First-principles data

With SOGGA11-X, we obtain for AgNa2YCl6 (space group R3) a calculated bandgap energy of 7.30 eV.
With GW (G0W0 from HSE06), we obtain for Cs2MgBr4 (space group I4/mmm) a calculated bandgap energy of 6.52 eV.
With HSE06+D3(BJ), we obtain for 1T-titanium disulphide a calculated bandgap energy of 0.40 eV. When it is measured, the optical gap is 0.7 eV (C6 (CdI2 type), 298 K, near-stoichiometric, slightly Ti-rich).
Calculations on Al2PAs (space group Pmc21) with DFT-HSE06 yield a calculated bandgap energy of 2.39 eV.